Calculated properties

Task: estimate the r2SCAN+rVV10 result for the reaction Ti(OiPr)3* + iPrOH(g) → Ti(OiPr)4* + H* (on O) at a top Ti atom (originally bonded to 5 O) on adsorbate-free rutile-type TiO2(110) (1.15 nm² surface cell) (remark: not checked against measurements; a state may be metastable; crowded by its periodic images; sensitive to the slab's thickness).
Answer: reaction energy of the ligand's uptake -0.42 eV

Task: estimate the r2SCAN+rVV10//rev-vdW-DF2 result for NH3 on (111)-oriented rhodium with a preadsorbed MeCp density of 1.9 × 10¹⁴ cm⁻² (surface cell area 1.57 nm²) (remark: the same calculation in rev-vdW-DF2 missed its lab check on clean surfaces; the slab's lower magnetic state isn't used).
Answer: ΔE_ads (negative for stable adsorption) -0.97 eV

Q: What does ωB97M-V//ωB97X-D3(BJ) give for the gas-phase dissociative ionization e⁻ + PdMe2(PMe3) → PdMe(PMe3)⁺ + CH3 + 2 e⁻ (remark: not checked against measurements)?
A: The thermochemical threshold at 0 K is 7.77 eV.

Q: What does HSE06 give for the (Si_Al + Mg_Al) complex in α-Al2O3 (R-3c, No. 167) (charge -1, spin 1/2, about C1 symmetry, nucleus: O with 1 Si at 1.74 Å and 3 Al at 1.87 to 2.12 Å, 1.74 Å from the atom with the most spin) (remark: this charge is never the stable one)?
A: The isotropic ¹⁷O hyperfine constant A_iso is -104 MHz, the axial component of the ¹⁷O hyperfine tensor, (A∥ − A_iso)/2 is -8.22 MHz, the electric quadrupole interaction constant eQV_zz/h of O-17 is -3.08 MHz, the EFG asymmetry parameter η is 0.87, the ∫(ρ↑ − ρ↓) dV over the atom's Voronoi cell is 0.055 electrons and the N_s↑ − N_s↓ in the atom's PAW sphere is 0.011 electrons.